DFT results

yttrium gold oxide (YAuO2) in R-3m, rhombohedral, substitutional Sr on the Y site (SrY) by the study of a defect (r²SCAN, against HSE06's band edges, with one trapped carrier's self-interaction removed) → defect's formation energy in mid-gap, under the growth that favours it -0.25 eV
(COS)(CO2)8 in Cm, monoclinic, substitutional N on the O site (NO) by the study of a defect (r²SCAN+rVV10, against HSE06's band edges) → defect's formation energy in mid-gap, under the growth that favours it 3.00 eV
In2SiTe in I-42d, tetragonal, H interstitial defect (H_i) by the study of a defect (r²SCAN, against HSE06's band edges) → defect's formation energy in mid-gap, under the growth that favours it 1.25 eV
GaAl3O6 in Pna21, interstitial Cl by the study of a defect (r²SCAN, against HSE06's band edges) → defect's formation energy in mid-gap, under the growth that favours it 7.86 eV, mid-gap cost of interstitial Cl from its element 6.66 eV
ZnInGa2AsS4 in P1, triclinic, substitutional N on the S site (NS) by the study of a defect (r²SCAN+rVV10, against HSE06's band edges, with one trapped carrier's self-interaction removed) → defect's formation energy in mid-gap, under the growth that favours it 1.86 eV
PtSnSbS4Cl3 in P-1, triclinic, substitutional Ga on the Sn site (GaSn) by the study of a defect (r²SCAN+rVV10, against HSE06's band edges, with one trapped carrier's self-interaction removed) → defect's formation energy in mid-gap, under the growth that favours it 0.71 eV
BeSiAs2 in Pmc2_1, orthorhombic, H interstitial defect (H_i) by the study of a defect (r²SCAN, against HSE06's band edges) → defect's formation energy in mid-gap, under the growth that favours it 2.11 eV
AgCuInGaS4 in I-4, tetragonal, substitutional P on the S site (PS) by the study of a defect (r²SCAN+rVV10, against HSE06's band edges) → defect's formation energy in mid-gap, under the growth that favours it 1.49 eV, peak energy of the acceptor's emission 0.77 eV, defect's classical barrier to capture 1.30 eV
thallium strontium telluride (Tl2SrTe2) in R-3m, rhombohedral, H interstitial defect (H_i) by the study of a defect (r²SCAN, against HSE06's band edges) → defect's formation energy in mid-gap, under the growth that favours it 1.54 eV
silver copper titanium sulfide (AgCu3TiS4) in P-43m, cubic, substitutional P on the S site (PS) by the study of a defect (r²SCAN, against HSE06's band edges) → defect's formation energy in mid-gap, under the growth that favours it 0.90 eV
Li2Sn3O7 in P-1, Al on Sn's site by the study of a defect (r²SCAN+rVV10, against HSE06's band edges) → defect's formation energy in mid-gap, under the growth that favours it 1.31 eV
zinc uranium oxide (ZnUO4) in Imma, orthorhombic, substitutional Li on the Zn site (LiZn) by the study of a defect (r²SCAN, against HSE06's band edges) → defect's formation energy in mid-gap, under the growth that favours it 0.64 eV